[r2SCAN meta-GGA] RhPd4Zn5 (space group P4/m), no spin: volume = 13.8 Å³/atom
[r²SCAN+rVV10] TaVO4 (space group P2_12_12): volume = 10.9 Å³/atom
[DFT (PBEsol)] DyCrB4 (space group Pbam): volume = 9.5 Å³/atom
[r2SCAN meta-GGA] ScZr2ReCu2 (space group P-3m1): volume = 17.4 Å³/atom
[HSE06 hybrid DFT] LuAlO3 (space group P63/mmc): volume = 11.4 Å³/atom
[r²SCAN+rVV10] LuYO2I2 (space group Pmma): volume = 23.1 Å³/atom
[r2SCAN meta-GGA] CaCo2As2 (space group I4/mmm): volume = 16.2 Å³/atom
[HSEsol] K2MgSiS4 (space group C2): volume = 26.5 Å³/atom